When the (001) surface of orthorhombic tin germanide (SnGe) (Pmma, #51) (6.2 Å layer with hydrogen surface passivation) is calculated with DFT (LDA), the E_surf with the bulk solid and H2 molecules as reference states is 0.511 J/m2.

When the (010) surface of SiSn (Pnnm) (12.7 Å film, hydrogen-capped) is calculated with MACE-MPA-0 (machine-learned potential), the E_surf with the bulk solid and H2 molecules as reference states is 0.156 J/m2.

We ran PET-OMAD-S (machine-learned potential) on a tetragonal CGe4Sn(100) slab (I-4m2, #119) (5.7 Å layer with hydrogen surface passivation) and found that its E_surf with the bulk solid and H2 molecules as reference states is -0.085 J/m2.

We ran DFT-PBEsol on a monoclinic Ge5Si(001) slab (C2/m, #12) (10.2 Å layer with hydrogen surface passivation) and found that its E_surf with the bulk solid and H2 molecules as reference states is 0.491 J/m2.

We ran DFT-r2SCAN on a monoclinic GeSi2Sn2(100) slab (C2/m, #12) (10.4 Å layer with hydrogen surface passivation) and found that its E_surf with the bulk solid and H2 molecules as reference states is 0.331 J/m2.

When a tetragonal CGe3Si2(100) slab (I-4m2, #119) (5.5 Å layer with hydrogen surface passivation) is calculated with DFT-r2SCAN, the E_surf with the bulk solid and H2 molecules as reference states is -0.176 J/m2.

We ran DFT (LDA) on a tetragonal Ge(101) slab (P42/mnm, #136) (9.7 Å layer with hydrogen surface passivation) (remark: doubtful: it includes the strain energy of another functional's geometry) and found that its E_surf with the bulk solid and H2 molecules as reference states is 0.165 J/m2.

We ran revTPSS on the (110) surface of SnGe5 (Cmc21) (12.3 Å film, hydrogen-capped) (remark: doubtful: it includes the strain energy of another functional's geometry) and found that its E_surf with the bulk solid and H2 molecules as reference states is 0.474 J/m2.

We ran optB88-vdW on the (100) surface of orthorhombic tin germanide (SnGe2) (Imma, #74) (8.4 Å layer with hydrogen surface passivation) (remark: doubtful: it includes the strain energy of another functional's geometry) and found that its E_surf with the bulk solid and H2 molecules as reference states is 0.443 J/m2.

When a hexagonal diamond Si(10-11) slab (13.2 Å layer with hydrogen surface passivation) is calculated with DFT-PBEsol, the E_surf with the bulk solid and H2 molecules as reference states is 0.325 J/m2.

We ran vdW-DF on a monoclinic Ge4Si(100) slab (C2/m, #12) (5.7 Å layer with hydrogen surface passivation) (remark: doubtful: it includes the strain energy of another functional's geometry) and found that its E_surf with the bulk solid and H2 molecules as reference states is 0.439 J/m2.